Calculated properties

| Crystal | Symmetry | System | Method | Remark | Result |
|---|---|---|---|---|---|
| LiVF6 | #12 | - | HSE06 | - | theoretical widest gap near the Fermi level 4.880 eV; theoretical gap between filled and empty levels 4.880 eV |
| PtBr2I2 | #2 | neutral I-on-Br antisite defect (site 1 of 2), 30-atom supercell, elemental reference states | BEEF-vdW | doubtful: it includes the strain energy of another functional's geometry | formation energy 0.28 eV |
| AuBi | #194 | - | PBEsol | - | formation energy -0.06 eV/atom |
| ZnCdHgO3 | C2/m | - | r²SCAN | - | volume 13.2 Å³/atom |
| TiCo2 | #62 | - | PBEsol | - | density 7.939 g/cm³; mean distance to the nearest neighbour 2.416 Å; lattice constant a 4.906 Å; lattice constant b 3.867 Å; lattice constant c 7.309 Å; mean distance from Co to its 12 nearest neighbours 2.563 Å |
| GdCu4In | #216 | neutral Gd vacancy, periodic cell with 24 atoms | LDA | doubtful | net spin moment of the cell 21.26 μB; largest spin moment on one atom 6.925 μB |
| ScInMnSe3 | #63 | (110)-oriented surface, thickness t = 11.1 Å | PET-OMat-S (machine-learned potential) | not the ground state | surface energy 0.36 J/m2 |
| RuPdO4 | #65 | (010)-oriented surface, thickness t = 9.5 Å | PBEsol | - | density of states within about 0.2 eV of the Fermi level 0.999 states/eV per atom |
| Sr2IrIn2 | #12 | - | r2SCAN+SOC | - | theoretical band gap 0.00 eV |
| Pd3Au3Ga2 | #189 | Zn at the Pd position, 1/9 substitution | r²SCAN | - | lattice constant a 6.996 Å; lattice constant c 2.983 Å; mean distance from the doped site to its 12 nearest neighbours 2.815 Å; change in volume per atom 0.167 % |
| ScIn2S4 | #74 | neutral S vacancy (next to 2 In and 2 Sc), periodic cell with 28 atoms | LDA | - | density of states within about 0.4 eV of the Fermi level 0.310 states/eV per atom |
| Cu2CdGeS3Se | #8 | - | HSE06 | - | theoretical widest gap near the Fermi level 1.449 eV; theoretical gap between filled and empty levels 1.449 eV |
| Rb2TeO2F4 | - | thin film exposing the (110) face, approximately 10 Å in thickness, {10-10}-oriented in the parent hexagonal frame, potassium in place of the outermost rubidium | HISS | - | electron affinity 2.20 eV |
| MgCdZnSe3 | P3m1 | - | PET-OMAD-S (machine-learned potential) | without LO-TO splitting | highest zone-center phonon 294 cm-1 |
| Cd2HgS2Se | Cmc21 | - | PBEsol | - | electron effective mass 0.05 m_e |
| SrRhGa3 | I4mm | (100) surface, 10.8 Å film | WC | - | density of states within about 0.2 eV of the Fermi level 0.538 states/eV per atom |
| TaFe2Al | #123 | Zn at the Al position, 1/8 substitution | SOGGA | doubtful: it includes the strain energy of another functional's geometry | substitution energy 1.25 eV |
| TiPd2 | I4/mmm | Nb substituting for Pd, 1 in 18 | PBEsol | - | density of states within about 0.4 eV of the Fermi level 0.749 states/eV per atom |
| tetragonal BiOCl | P4/nmm | sheet, 1 layer | rev-vdW-DF2 | - | formation energy -1.40 eV/atom |
| Re2SSeTe2 | #2 | two-dimensional structure, layer count 2 | r2SCAN+D3(BJ) | - | mean distance to the nearest neighbour 2.480 Å; height between the outermost atoms 9.986 Å; mean spacing of the layers 6.542 Å |
| Ag5Sn | #155 | - | r2SCAN+SOC | - | formation energy 0.01 eV/atom |
| Pd6Al | #148 | - | HSE06 | doubtful: it includes the strain energy of another functional's geometry | formation energy -0.49 eV/atom |
| Ta2O5 | Cmmm | neutral K interstitial, 28-atom cell, from the pure elements | PET-OMAD-S (machine-learned potential) | - | formation energy -1.84 eV |
| TiAl3 | #139 | Re at the Ti position (site 1 of 2), x_Re = 12.5% | revTPSS | - | density of states within about 0.4 eV of the Fermi level 0.439 states/eV per atom |